Computed values

When gaseous MoCpBr2⁻ (triplet, anion of: dibromo(cyclopentadienyl)molybdenum) is calculated with ωB97M-V//ωB97X-D3(BJ) (remark: the singlet is spin-contaminated, so the true gap may differ much), the Eel(S = 0) − Eel(S = 1) is 0.31 eV.
When Pd9Si2 [Pnma] is calculated with r²SCAN+rVV10//rev-vdW-DF2 (remark: not checked against measurements; counts from a falsely ferromagnetic state of an element), the free energy of formation at 200 °C from harmonic phonons is -0.463 eV/atom, the free energy of formation at 300 °C from harmonic phonons is -0.465 eV/atom and the free energy of formation at 400 °C from harmonic phonons is -0.467 eV/atom.